1. RbNaLiBi (R3m): r2SCAN+rVV10 mean Bader charge on rubidium atoms 0.70 e, mean Bader charge on sodium atoms 0.75 e, mean Bader charge on lithium atoms 0.86 e, mean Bader charge on bismuth atoms -2.30 e
2. YIr3P (I4mm): r²SCAN mean Bader charge on yttrium atoms 1.84 e, mean Bader charge on iridium atoms -0.62 e, mean Bader charge on phosphorus atoms 0.03 e
3. V2Se3 (C2/c): r²SCAN mean Bader charge on vanadium atoms 1.36 e, mean Bader charge on selenium atoms -0.90 e
4. YPt2Al (P6_3/mmc): r²SCAN mean Bader charge on yttrium atoms 1.82 e, mean Bader charge on platinum atoms -1.86 e, mean Bader charge on aluminum atoms 1.89 e
5. YAg7Zn5 (Imm2): r²SCAN mean Bader charge on yttrium atoms 1.77 e, mean Bader charge on silver atoms -0.32 e, mean Bader charge on zinc atoms 0.09 e
6. Ca2LaAlO (P4/mmm): r²SCAN mean Bader charge on calcium atoms 1.30 e, mean Bader charge on lanthanum atoms 1.23 e, mean Bader charge on aluminum atoms -2.31 e, mean Bader charge on oxygen atoms -1.52 e
7. Sr2CaMg5 (I4/mmm): r²SCAN mean Bader charge on strontium atoms 1.13 e, mean Bader charge on calcium atoms 1.15 e, mean Bader charge on magnesium atoms -0.68 e
8. KDyMnSe3 (Cmcm): r2SCAN+rVV10 mean Bader charge on potassium atoms 0.83 e, mean Bader charge on dysprosium atoms 1.87 e, mean Bader charge on manganese atoms 1.01 e, mean Bader charge on selenium atoms -1.24 e
9. Sc2Rh5SnB2 (P4/mbm): r²SCAN mean Bader charge on scandium atoms 1.67 e, mean Bader charge on rhodium atoms -0.71 e, mean Bader charge on tin atoms 0.49 e, mean Bader charge on boron atoms -0.14 e
10. Cu2NiO4 (I4_1/a): r2SCAN+U mean Bader charge on copper atoms 1.20 e, mean Bader charge on nickel atoms 1.42 e, mean Bader charge on oxygen atoms -0.96 e
11. Cs2KUCl6 (Fm-3m): r2SCAN+U mean Bader charge on cesium atoms 0.91 e, mean Bader charge on potassium atoms 0.85 e, mean Bader charge on uranium atoms 2.11 e, mean Bader charge on chlorine atoms -0.80 e
12. KVTeO6 (P-31c): r²SCAN mean Bader charge on potassium atoms 0.90 e, mean Bader charge on vanadium atoms 2.37 e, mean Bader charge on tellurium atoms 3.41 e, mean Bader charge on oxygen atoms -1.11 e
13. La4CoC (P2/m): r2SCAN+rVV10 mean Bader charge on lanthanum atoms 0.84 e, mean Bader charge on cobalt atoms -1.44 e, mean Bader charge on carbon atoms -1.90 e
14. Ca2LaZn2 (P4/mbm): r²SCAN mean Bader charge on calcium atoms 1.27 e, mean Bader charge on lanthanum atoms 0.38 e, mean Bader charge on zinc atoms -1.46 e
15. VIr3Al2 (P4/mmm): r²SCAN mean Bader charge on vanadium atoms 1.29 e, mean Bader charge on iridium atoms -1.95 e, mean Bader charge on aluminum atoms 2.28 e
16. Ti6TaBi (Amm2): r²SCAN mean Bader charge on titanium atoms 0.50 e, mean Bader charge on tantalum atoms -1.55 e, mean Bader charge on bismuth atoms -1.47 e
17. Fr2KCu2Cl6 (C2/m): r2SCAN+rVV10 mean Bader charge on francium atoms 0.89 e, mean Bader charge on potassium atoms 0.85 e, mean Bader charge on copper atoms 0.78 e, mean Bader charge on chlorine atoms -0.70 e
18. Ca2MgAu2 (P4/mbm): r²SCAN mean Bader charge on calcium atoms 1.38 e, mean Bader charge on magnesium atoms 0.97 e, mean Bader charge on gold atoms -1.87 e
19. Sr3Ge2B6O16 (P-1): r²SCAN mean Bader charge on strontium atoms 1.69 e, mean Bader charge on germanium atoms 2.50 e, mean Bader charge on boron atoms 2.43 e, mean Bader charge on oxygen atoms -1.54 e
20. Na3Sr3Sb2As (P-62m): r2SCAN+rVV10 mean Bader charge on sodium atoms 0.77 e, mean Bader charge on strontium atoms 1.38 e, mean Bader charge on antimony atoms -2.13 e, mean Bader charge on arsenic atoms -2.18 e
21. Fe2Ni3Pt (C2/m): r²SCAN mean Bader charge on iron atoms 0.61 e, mean Bader charge on nickel atoms -0.09 e, mean Bader charge on platinum atoms -0.96 e
22. Rb2PaNpTe4 (P2/m): r2SCAN+rVV10 mean Bader charge on rubidium atoms 0.77 e, mean Bader charge on protactinium atoms 1.79 e, mean Bader charge on neptunium atoms 1.62 e, mean Bader charge on tellurium atoms -1.24 e
23. Rb2SiO3 (P21/c): r²SCAN mean Bader charge on rubidium atoms 0.86 e, mean Bader charge on silicon atoms 3.29 e, mean Bader charge on oxygen atoms -1.67 e
24. potassium stannate (K2SnO3) (Pnma): r²SCAN mean Bader charge on potassium atoms 0.84 e, mean Bader charge on tin atoms 2.36 e, mean Bader charge on oxygen atoms -1.35 e
25. Y3IrSn (Cmcm): r²SCAN mean Bader charge on yttrium atoms 1.56 e, mean Bader charge on iridium atoms -2.68 e, mean Bader charge on tin atoms -1.99 e
26. Fe3Rh2Pt (P4/mmm): r²SCAN mean Bader charge on iron atoms 0.72 e, mean Bader charge on rhodium atoms -0.67 e, mean Bader charge on platinum atoms -0.82 e
27. CaRh2In9 (P6/mmm): r²SCAN mean Bader charge on calcium atoms 1.42 e, mean Bader charge on rhodium atoms -0.98 e, mean Bader charge on indium atoms 0.06 e
28. C10H18AuClCuN4O4 (C2221): r2SCAN+rVV10 mean Bader charge on chlorine atoms 3.29 e
29. Ba8PdPt2In (P2/m): r²SCAN mean Bader charge on barium atoms 0.95 e, mean Bader charge on palladium atoms -1.76 e, mean Bader charge on platinum atoms -1.91 e, mean Bader charge on indium atoms -2.05 e
30. ZrIrIn2 (Cmcm): r²SCAN mean Bader charge on zirconium atoms 1.55 e, mean Bader charge on iridium atoms -1.71 e, mean Bader charge on indium atoms 0.08 e
31. BaIn3Al (I4mm): r²SCAN mean Bader charge on barium atoms 1.25 e, mean Bader charge on indium atoms -0.54 e, mean Bader charge on aluminum atoms 0.37 e
32. Cs2RbScBr6 (Pmmn): r2SCAN+rVV10 mean Bader charge on cesium atoms 0.87 e, mean Bader charge on rubidium atoms 0.84 e, mean Bader charge on scandium atoms 1.94 e, mean Bader charge on bromine atoms -0.75 e